| Formula | Space group | System | Functional | Remark | Result |
|---|---|---|---|---|---|
| hexagonal Ti | #194 | - | RPBE on rescaled r2SCAN geometries | not checked against measurements | bulk ballistic conductance per area at 300 K (along [1-100]) 0.601 ×10¹⁵ S/m² |
| Ru(acac)3 adsorbed on Ru(10-15) precovered with 4.1 CH3 per nm² | - | 1.69 nm² cell, acac: acetylacetonate | RPBE//rev-vdW-DF2 | the same calculation in rev-vdW-DF2 missed its lab check on clean surfaces | adsorption energy (negative if bound) 1.95 eV; change in adsorption energy from the clean surface (positive if weaker) 3.40 eV |
| H transfer to the surface (SiH2I2* → SiHI2* + H*) on the Si-terminated (112) slab of tetragonal WSi2 with a preadsorbed I layer of 5.6 atoms nm⁻² | - | 1.24 nm² cell | harmonic transition-state theory on r2SCAN+rVV10//rev-vdW-DF2 | the same calculation in rev-vdW-DF2 missed its lab check on clean surfaces' barriers; the layer has a lower arrangement that the search missed; the barrier may be too high, as the path starts above the reactants' lowest state; the surface itself rearranges; the layer rearranges into a higher form than its reference, and a lower one may exist; may include a further rebuilding of the surface; a lower path, on which other bonds change too, may exist | log10 of the reaction probability per collision from the gas (300 °C, if the layer doesn't block it) -21.4 |
| solid Fe(hfac)2(thf)2 | - | molecular crystal, space group Pna21, 8 formula units per primitive cell | rev-vdW-DF2 | - | mean Fe-O bond length 2.054 Å; shortest intermolecular O-H contact 2.40 Å; shortest intermolecular F-H contact 2.40 Å; shortest intermolecular H-H contact 2.18 Å; shortest intermolecular Fe-F contact 4.19 Å |
| hexagonal La2O3 | - | F–N defect pair (F(O)–N(O)), charge -1, spin 1/2, on the O site with 6 La at a mean 2.73 Å and the O site with 4 La at a mean 2.39 Å, about Cs symmetry, nucleus: La with 7 O at 2.36 to 2.90 Å, with the most spin, mean of 2 alike | HSE | hardly checked against measurements for such a metal; this charge is never the stable one; the defect's images may have set the spin's place; the orbital term is left out, and may be large; the isotropic part lacks core polarization | principal ¹³⁹La hyperfine value (smallest in size) -3.05 MHz; principal ¹³⁹La hyperfine value (middle in size) -5.60 MHz; principal ¹³⁹La hyperfine value (largest in size) 13.6 MHz |
| initially bare tetragonal SrTiO3(001), SrO-ended, after adsorbing 7.4 HF per nm² | - | 1.21 nm² cell | rev-vdW-DF2//r2SCAN+rVV10 | a rebuilt layer, which a real surface needn't reach | shift of the vacuum level from the unmodified surface (against the potential deep in the slab) 2.42 eV |
| Ti-doped orthorhombic Pbcn Hf0.5Zr0.5O2 with 12.5% of cation sites doped | - | clamped to the polar phase's (001) plane at 0% biaxial strain, in its own lowest orientation, one quasi-random Hf14Zr14Ti4O64 cell | r2SCAN+rVV10 | - | mean Bader charge of Ti 2.38 e; mean Bader charge of Hf 2.74 e; mean Bader charge of Zr 2.71 e; mean Bader charge of O -1.34 e |
| gaseous In2(C4H11OSi)2(CH2SiMe3)4 in the saturated vapor over solid In2(C4H11OSi)2(CH2SiMe3)4 (C4H11OSi has SMILES C[Si](C)(C)C[O-], CH2SiMe3 has SMILES C[Si](C)(C)[CH2-]) | - | molecular crystal, space group P-1, 2 formula units per primitive cell, hypothetical packing copied from the Ga analogue | r2SCAN+rVV10//rev-vdW-DF2 | the same calculation in rev-vdW-DF2 missed its lab check on differences between like compounds; melting and decomposition are ignored; a very soft mode may overstate the entropy and pressure | mole fraction (at the temperature where the vapor pressure is 1 Torr) 1 |
| reactant-side complex (gas-phase protolysis, Zr(OH)2F2 + H2O → Zr(OH)3F + HF) | - | singlet | ωB97X-D3(BJ) | - | Zr-F distance (bond that the reaction breaks) 1.94 Å; Zr-F Mayer bond order (bond that the reaction breaks) 0.82; H-O distance (bond that the reaction breaks) 0.97 Å; H-O Mayer bond order (bond that the reaction breaks) 0.96; Zr-O distance (bond that the reaction forms) 2.40 Å; Zr-O Mayer bond order (bond that the reaction forms) 0.28 |
| gas-phase electron-impact dissociative ionization PCl2(NiPr2) + e⁻ → Cl⁺ + PCl(NiPr2) + 2e⁻ | - | - | r2SCAN-D4//ωB97X-D3(BJ) | not checked against measurements | thermochemical threshold energy at 0 K 16.48 eV |
| amorphous In-Zn oxide (In:Zn = 1:2) | - | O atom (bonded to 2 In and 1 Zn; to 2 In and 2 Zn without the defect; 1.71 Å from the defect) at interstitial H (charge -1; as a hydroxyl; nearest metals Zn at 2.5 Å, Zn at 2.7 Å, In at 2.8 Å, Zn at 2.8 Å and In at 3.1 Å) | r²SCAN | not checked against measurements; a learned potential made the glass; it may ionize in a larger cell; metals trap two of the electrons, and in HSE06 such forms are almost never as stable as charge +1; includes a lasting rearrangement of the glass; without the cell's charged background, about 0.2 eV higher per unit of positive charge; with the core hole its sign may differ | initial-state O 1s binding-energy shift (relative to its element's mean in the defect-free film) -0.49 eV; initial-state O 1s binding-energy shift (relative to the same atom without the defect) -0.90 eV |
| added Si atom in a-Pd80Si20 | - | relaxed from the largest voids, mean over sites | PBEsol on r2SCAN geometries | not checked against measurements; a learned potential made the glass | solution energy (against bulk Si) -1.31 eV |
| polar orthorhombic Hf0.5Zr0.5O2 (space group Pca2_1) with 6.25% of the cations replaced by Al and 6.25% by P | - | stress-free, one quasi-random Hf14Zr14Al2P2O64 cell | r2SCAN+rVV10 | - | mean Bader charge of Al 2.58 e; mean Bader charge of Hf 2.73 e; mean Bader charge of Zr 2.69 e; mean Bader charge of P 3.85 e; mean Bader charge of O -1.39 e |
| Mg monomer at an A step (square microfacet) on Ir(111) | - | - | RPBE | the same calculation in r2SCAN+rVV10 missed its lab check on metal adatoms | adsorption energy at the step's foot, from the free atom (negative if bound) -3.249 eV |
| beta-Si3N4 (10-10) (clean surface) | - | C atom (bonded to O, and to 2 N of the surface) of intact adsorbed CO, coverage 0.76 per nm² | r2SCAN ΔSCF on r2SCAN+rVV10 geometries | not checked against measurements; a bond of the surface opens | initial-state part of the C 1s shift (relative to C bonded to O in gaseous CO) 1.94 eV |
| Al(N(CH3)2)3 adsorbed on Al-terminated θ-CuAl2(001) precovered with 8.2 Cl per nm² | - | 1.83 nm² cell | rev-vdW-DF2 | the surface itself rearranges | work function change on adsorption -0.54 eV; highest harmonic wavenumber of the adsorbate 3023 cm-1 |
| near-interfacial oxygen vacancy in the Al2O3/Si(001) system | - | 0.5 Å into the amorphous Al2O3 from interface 2, the lower (001) face of Si against Al2O3, at a site bonded to 1 Al + 1 Si | HSE | one site in one model | net spin moment (charge state +2) 0.00 μB; shortest distance across the vacancy, Si-Al (charge state +2) 5.03 Å |
| a parallel bilayer of GaSe sliding from AbbA BccB to AbbA CaaC stacking | - | at +2% biaxial strain, sites lettered from the bottom, anions in capitals | r2SCAN+rVV10 | this method missed its lab check | width of a shear domain wall (Frenkel-Kontorova model) 4.29 nm |
| Zn at the coincidence boundary between Rh (111) and TiN (001) | - | one solute atom per 1.00 nm², matched at 16:11 surface cells, rotated by 4.3°, TiN strained by 2.4% and -0.8% | r²SCAN | this method missed its lab check; an idealized interface, with no sites tried inside the TiN; the host has moments that may be an artifact | Rice-Wang change in the work of separation per solute atom (negative if embrittling) (solute on the Rh fracture surface) -0.36 eV; change in the work of separation per area (solute on the Rh fracture surface) -0.06 J/m² |
| tetragonal rutile O2Sn | - | Ag substituting for Sn (Ag(Sn)), net spin 2 μB at charge -1 and 1 μB at charge -2 | HISS + one-dimensional multiphonon theory with HSE06 coupling | depends on where the coupling is taken; such values missed their lab check badly, and real capture can be far faster | direct multiphonon capture cross-section at 300 K (electron capture at charge -1) 1.6e-17 cm² |
| indium zinc oxide (amorphous, 1 In per 3 Zn) | - | Zn atom (bonded to 5 O; 3.75 Å from the defect) at an O vacancy holding one H (charge -1; as H on metal; the missing O was bonded to 1 In and 3 Zn; nearest metals In at 1.7 Å, Zn at 1.9 Å, Zn at 2.0 Å, Zn at 2.2 Å and Zn at 3.1 Å) | HSE06 on r2SCAN geometries | such values missed their lab check; a learned potential made the glass; it may ionize in a larger cell; metals trap two of the electrons, and in HSE06 such forms are almost never as stable as charge +1 | quadrupole coupling C_Q of ⁶⁷Zn -14.6 MHz |
| bare Si(001)(2×1) in a four-dimer periodic model | - | neutral S atom on Si's site, 1.18 nm² cell | RPBE//r2SCAN+rVV10 | r2SCAN+rVV10 missed its lab check; includes a rearrangement of the surface | segregation energy from the ninth atomic layer to the fourth atomic layer (between the dimer rows) (negative if favourable) -0.30 eV; segregation energy from the ninth atomic layer to the fourth atomic layer (under a dimer row) (negative if favourable) -1.65 eV |
| free-standing Hf0.5Zr0.5O2 slab (parent phase: antipolar orthorhombic Pbca, orientation: (001), cation layers: 5) | - | indexed on a 10.0 × 5.2 × 5.1 Å cell, Hf and Zr in alternate planes, bare | r2SCAN+rVV10 | not checked against measurements; it may have no barrier to the lower form; only metastable | surface energy (mean of both faces) 2.13 J/m²; energy relative to the bulk monoclinic (P21/c) phase 721.0 meV per cation; energy above the lowest structure found for this film 75 meV per cation; magnitude of the difference between its faces' vacuum levels 0.00 eV |
| amorphous oxide with a metal composition of In:Ga:Zn = 2:1:2 | - | Ga atom (bonded to 4 O at 1.82 to 1.86 Å), defect-free, quenched sample 7 | HSE06 on r2SCAN geometries | such values missed their lab check; a learned potential made the glass | quadrupole coupling C_Q of ⁷¹Ga -10.1 MHz |
| near-interface V_Si at SiO2/relaxed Si0.25Ge0.75(001) | - | 0.2 Å into the amorphous SiO2 from interface 1, at a site bonded to 2 O + 2 Si, Fermi level at the VBM of Si0.25Ge0.75, against Si | HISS | one site in one model; not checked against measurements | formation energy (charge 0) 2.21 eV |
| Ti2CN | I41/amd | In migration by the interstitial mechanism, an ordered alloy | r²SCAN | - | Bader charge of In (in the lowest state) 0.00 e; magnetic moment of In (in the lowest state) 0 μB; relaxation volume (in the lowest state) 28.8 Å³; shortest In-N distance (in the lowest state) 2.06 Å; shortest In-Ti distance (in the lowest state) 2.42 Å |
| CuAu-I ordered As2GaIn | - | Ag substituting for Ga (Ag(Ga)), net spin 0 μB at charge 0 and 1 μB at charge -1 | HSE | the spin is unsure; such values missed their lab check | relaxation energy (charge 0, from the geometry of charge -1) 0.05 eV; Huang Rhys factor (charge 0, from the geometry of charge -1) 3.4; effective phonon energy (charge 0, along the 0/-1 configuration coordinate) 11 meV; relaxation energy (charge -1, from the geometry of charge 0) 0.05 eV; Huang Rhys factor (charge -1, from the geometry of charge 0) 3.6; effective phonon energy (charge -1, along the 0/-1 configuration coordinate) 12 meV |
| regular Si-Si bond near the SiO2/Si0.75Ge0.25(001) interface with Si0.75Ge0.25 strained to Si | - | 1.5 Å into the Si0.75Ge0.25 from interface 1, total charge 0, reaction: Si-Si + H2O → Si-OH + H-Si | HSE | one path at one site in one model; a route with other bond changes is lower; more than one step, with one saddle converged; HSE06 and r2SCAN have different tops; not checked against measurements | forward barrier 2.88 eV; reverse barrier 2.82 eV |
| bare 4H-SiC(11-20) | - | N atom (in C4H12NSi; bonded to 2 C and Si, and to Si of the surface) of reacted SiMe3(NMe2) (split into C4H12NSi (on C and Si) and CH3 (on Si)), coverage 0.93 per nm² | r2SCAN ΔSCF on r2SCAN+rVV10 geometries | not checked against measurements; other products may be lower | core-level N 1s binding-energy shift (relative to N bonded to 2 C and Si in gaseous SiMe3(NMe2)) 1.86 eV; initial-state part of the N 1s shift (relative to N bonded to 2 C and Si in gaseous SiMe3(NMe2)) 3.75 eV; final-state (screening) part of the N 1s shift (relative to N bonded to 2 C and Si in gaseous SiMe3(NMe2)) -1.89 eV |
| F occupying the oxygen site in a-InGaZnO4 | - | at an O site originally bonded to Ga at 1.86 Å, Zn at 1.97 Å, In at 2.21 Å | HSE | a learned potential made the glass; not checked against measurements; one site in one model; includes a lasting rearrangement of the glass | Fermi level, counted upwards from the conduction band minimum, at which the ion takes two electrons and parts into a neutral O vacancy and a distant ion (charge +1) 0.60 eV |
| hydroxylated bixbyite In2O3(111), with 3.4 bridging OH per nm² | - | Br atom (bonded to In of the surface; accepting an H bond from O) of reacted HBr (split into Br (on In) and H (on O)), coverage 0.56 per nm² | r2SCAN ΔSCF on r2SCAN+rVV10 geometries | its lab check passed, but had no case like this; other products may be lower | core-level Br 3d5/2 binding energy (from the vacuum level of the adsorbate-free surface, calibrated to one measured line) 73.01 eV |
| substitutional H on the Si site 2.8 Å below the Si/Ti-terminated C54-TiSi2(131) surface | - | axes a < b < c, H sits at the side of the vacancy, whose formation is included | r2SCAN+rVV10 on rescaled rev-vdW-DF2 geometries | the same calculation in rev-vdW-DF2 missed its lab check on pure metals; metastable, as a structure with a displaced host atom lies lower | substitution energy (H taken from gaseous ½ H2, Si returned to solid Si) 2.05 eV; segregation energy (from the like site 4.6 Å deep, negative if this site is favored) -0.13 eV |